Calculated properties

compound  space group  theory  magnetic moment [μB/atom]
orthorhombic As3 K1 Si3  Pmn2₁, no. 31  r²SCAN+rVV10  0.00